## Na2CN2 (C2/m), (20-1) surface
r²SCAN+rVV10 results
surface energy γ: 0.46 J m-2

## Na3Ni2SbO6 (C2/m)
HSE results
calculated direct band gap: 4.19 eV

## Ca3Mn2O7 (I4/mmm)
r²SCAN results
total magnetic moment per atom: 0.00 μB/atom

## MgCd3Te4 (Amm2), Sb substituting for Te (Sb_Te)
the study of a defect (r²SCAN+rVV10, against HSE06's band edges, with one trapped carrier's self-interaction removed) results
defect formation energy (DFE) with E_F at the center of the band gap, under defect-favoring growth conditions: 0.75 eV

## Sm2W2C3 (100) (C2/m)
the study of adsorption in HSE06+D4 (starting from r²SCAN's structures) results
HSE06-D4 E_ad of H: -1.47 eV

## AgMgInSe3 (010) (Cm)
r²SCAN+rVV10 results
surface energy γ: 0.50 J m-2

## CaSb2F8 (C2/m)
HSE results
calculated direct band gap: 5.98 eV

## LaMnCuP2 (I-4m2)
r²SCAN results
atomic volume: 17.9 A^3/atom

## Pb3CdSe4 (R-3m)
r²SCAN results
E_f: -0.66 eV/atom

## FeB-type NdPt (101)
r²SCAN results
vacuum work function: 2.46 eV

## MgV3O9 (C2/c)
r²SCAN results
Li insertion capacity: 41 mAh/g

## CdAlSbS (Pca21)
r²SCAN+rVV10 results
shear modulus G: 24 GPa
Young's modulus: 62 GPa

## Cu2HgGeTeS3 (Cm), Co substituting for Cu (Co_Cu)
the study of a defect (r²SCAN, along one configuration coordinate) results
defect emission linewidth (FWHM) at T = 300 K: 0.23 eV
Huang-Rhys factor of the defect: 9.1

## ScAl3N4 (Cm)
r²SCAN results
bulk modulus: 187 GPa

## BaPd2As2 (118) (I4/mmm)
r²SCAN results
vacuum work function: 3.46 eV

## Ga4GeSb2Se (I-4), (100) surface
r²SCAN+rVV10 results
surface energy γ: 0.78 J m-2

## Nb3W (Fm-3m), (211) surface
r²SCAN+rVV10 results
vacuum work function: 3.92 eV

## corundum-type In2O3, carriers: electrons
a model fitted to full electron-phonon transport (PBEsol, on bands fitted to HSE06's) results
optimal orientation-averaged n-type S²σ from a model fitted to full e-ph matrix elements: 4.8 μW/(cm K²)

## Pb2SiS6 (Ibam)
HSE results
calculated direct band gap: 1.82 eV
calculated band gap with SOC: 1.69 eV

## AgPtO2 (P2/m)
r²SCAN results
ρ_calc: 10.24 g/cm³
formation energy with respect to competing phases: 23 meV per atom
cohesive energy: 4.02 eV/atom

## YNiZn (Pnma)
r²SCAN results
ρ_calc: 6.71 g/cm³
formation energy with respect to competing phases: -2 meV per atom
cohesive energy: 3.84 eV/atom
total DOS at the Fermi energy: 0.54 per eV per atom

## Sr3MoO6 (R-3), (11-20) surface
r²SCAN+rVV10 results
surface energy γ: 0.97 J m-2

## Co2Ta9S6 (P-62m)
GGA-PBEsol results
atomic volume: 17.4 A^3/atom

## KNdPdO3 (C2/m)
r²SCAN results
remark: 4f moments left out
total magnetic moment per atom: 0.00 μB/atom

## CaSiO3 (P212121)
r²SCAN results
bulk modulus: 45 GPa
experiment: CaSiO3 (perovskite, Pm-3m): bulk modulus = 232 GPa (298 K, isothermal)

## MgCdSi2P4 (I-4)
HSE results
calculated direct band gap: 2.09 eV

## HoPdSn (Pnma)
r²SCAN results
bulk modulus: 103 GPa

## Al2SbAs (I-42d), (103) surface
r²SCAN+rVV10 results
surface energy γ: 1.01 J m-2

## Hf3AlO (Cmcm)
r²SCAN+rVV10 results
Wulff shape elongation: 1.05
flatness of the equilibrium crystal habit: 1.099
surface area fraction of the dominant form on the equilibrium crystal shape: 29 %
weighted surface energy γ̄ (Wulff shape): 2.09 J m-2
formation energy of a 5-nanometer particle: -1.070 eV/atom
particle sphericity from the Wulff construction: 0.95

## Ti3Ta2C4 (C2/m)
r²SCAN results
E_f: -0.91 eV/atom

## Ga16Al15BAs32 (I-42m)
r²SCANh results
atomic volume: 22.4 A^3/atom

## In2AlN3 (Cmc21), (310) surface
r²SCAN+rVV10 results
surface energy γ: 1.92 J m-2